* La3MnGaS7 (space group P63), neutral La vacancy, 24-atom cell: DFT-PBEsol (remark: not the ground state) net spin moment of the cell 5 μB, largest spin moment on one atom 2.386 μB
* HfTi4NbN6 (space group #123), manganese substitutional on titanium (site 2 of 2), on 1 of 16 sublattice sites: HISS net spin moment of the cell 4.603 μB, largest spin moment on one atom 4.094 μB
* ordered HfS1.25Se0.75 (space group #156), neutral vacancy on the selenium sublattice (site 1 of 3), 36-atom host supercell: TASK net spin moment of the cell 1.935 μB, largest spin moment on one atom 0.439 μB
* Al7As2Sb5 (space group #1), neutral antimony on the aluminum site (site 7 of 7), 42-atom host supercell: DFT (LDA) (remark: doubtful) net spin moment of the cell 0.218 μB, largest spin moment on one atom 0.080 μB
* CsF2 (space group #139), neutral native cesium interstitial, 30-atom host supercell: DFT-PBEsol net spin moment of the cell 1 μB, largest spin moment on one atom 0.437 μB
* monoclinic ZrO2 (space group P21/c), Ru substituting for Zr, 12.5% Ru: DFT (r2SCAN) net spin moment of the cell 2 μB, largest spin moment on one atom 1.249 μB
* zinc-blende BeSe (space group F-43m), Ag substituting for Be, 1 in 27: OFR2 (remark: doubtful) net spin moment of the cell 0.248 μB, largest spin moment on one atom 0.040 μB
* In3Ga4P5As2 (space group #8), neutral fluorine interstitial, 42-atom host supercell: DFT (LDA) (remark: doubtful) net spin moment of the cell 0.001 μB, largest spin moment on one atom 0.000 μB
* VTa2NbC4 (space group #166), chromium substitutional on niobium, on 1 of 4 sublattice sites: DFT (r2SCAN) (remark: doubtful) net spin moment of the cell 1.139 μB
* antiperovskite Co4N, chlorine substitutional on nitrogen, on 1 of 8 sublattice sites: hybrid DFT (HSE06) (remark: doubtful) net spin moment of the cell 58.76 μB
* fergusonite LuNbO4 (space group C2/c), Dy substituting for Lu, 25% Dy: TASK net spin moment of the cell 5 μB, largest spin moment on one atom 4.802 μB
* ordered Hf0.5Zr0.5O2 (space group #109), scandium substitutional on hafnium, on 1 of 4 sublattice sites: hybrid DFT (HSE06) net spin moment of the cell 1 μB